We ran HSE06 hybrid DFT on a gold-on-silver substitution (AuAg) in Ni4AgIn [F-43m, no. 216] (sublattice concentration 1/4) (remark: not the ground state; doubtful) and found that its density of states within about 0.4 eV of the Fermi energy is 0.629 states/eV per atom.
When the neutral yttrium vacancy (VY) in Y3PtPd2In3 [P31m, no. 157] (27-atom simulation cell) is calculated with HSE06 hybrid DFT, the density of states within about 0.4 eV of the Fermi energy is 0.530 states/eV per atom.
When W substituting for Nb (14-fold site) in Nb8V [I4/mmm] (12.5% W) is calculated with r2SCAN meta-GGA, the density of states within about 0.4 eV of the Fermi energy is 1.255 states/eV per atom.
We ran GGA-PBEsol on neutral germanium on the aluminum site (GeAl) in Ca3AuAl3Ge2 [P31m, no. 157] (27-atom simulation cell) and found that its density of states within about 0.4 eV of the Fermi energy is 0.252 states/eV per atom.
We ran vdW-DF3-opt1 on a cadmium-on-zinc substitution (CdZn) in Pd8Zn2P [P4/mmm, no. 123] (sublattice concentration 1/8) and found that its density of states within about 0.4 eV of the Fermi energy is 0.693 states/eV per atom.
When Pt3CuNiAl3 [I4mm, no. 107] is calculated with GGA-PBEsol, the density of states within about 0.4 eV of the Fermi energy is 0.457 states/eV per atom and the mixing energy relative to Pt3Cu2Al3 and Pt3Ni2Al3 in the P4mm structure is 1.987 meV per atom.
When Zr substituting for Ta in TaSiC2 [P-4m2] (1 in 8) is calculated with GGA-PBEsol, the density of states within about 0.4 eV of the Fermi energy is 0.265 states/eV per atom.
When a potassium-on-barium substitution (KBa) (4-fold site) in Ba5Ga2Sb [Fmmm, no. 69] (sublattice concentration 1/20) is calculated with SOGGA, the density of states within about 0.4 eV of the Fermi energy is 0.964 states/eV per atom.